formula; symmetry; system; theory; remark; result
Cs2AgAuCl2Br4; I4/mmm; -; DFT (PBEsol); -; formation energy per atom -1.09 eV per atom
Cs2SiH6; P-3m1; -; DFT (PBEsol); -; cell volume per atom 15.1 Å3/atom
Sc2RhZn; Fm-3m; (110) surface, 4.6 Å film; r2SCAN+rVV10; -; E_vac − E_F 3.49 eV
Li3VOF5; P1; neutral Li vacancy (site 2 of 3), 30-atom cell, from the pure elements; DFT (PBEsol); -; E_form 3.11 eV
Cd4ZnS4Te (100) surface; Imm2; 8.3 Å slab; DFT (PBEsol); -; conduction band minimum below the vacuum level 4.19 eV
HfNb5C3N3; P3m1; Pb_{Hf} center, substitution level 1/4; DFT (r2SCAN); -; ΔE_sub 8.09 eV
SnHgS2 (11-20) surface; R-3m; 5.4 Å slab; DFT (r2SCAN); -; calculated energy band gap 1.16 eV
In3Al2N3P2 (010) surface; Cm; 5.4 Å slab; optB88-vdW; doubtful: it includes the strain energy of another functional's geometry; surface energy per unit area 1.16 J m⁻²
Li3AcP2; P-3m1; -; PET-OMat-S (machine-learned potential); -; "polycrystalline shear modulus in the Voigt-Reuss-Hill approximation 39.07 GPa; VRH-averaged elastic modulus E 94.12 GPa; Hill-averaged Poisson ratio 0.205; speed of sound (longitudinal, polycrystalline) 4.830 km/s; v_t (polycrystal) 2.943 km/s; θ_D^el 362.6 K"
Ta3RhCo8; P2/m; Zr_{Ta} center (next to 10 Co and 2 Rh), substitution level 1/6; DFT (r2SCAN); -; "unit cell dimension a 5.161 Å; lattice parameter b 3.645 Å; c lattice constant 8.149 Å; average of the 12 shortest interatomic distances from the doping site 2.622 Å; change in average atomic volume 1.060 %"
TiS5; Cmcm; -; r2SCAN+D3(BJ); -; cell volume per atom 20.1 Å3/atom
GaAl2As3 (11-20) surface; P3m1; 8.0 Å slab; DFT (r2SCAN); -; surface energy per unit area 0.81 J m⁻²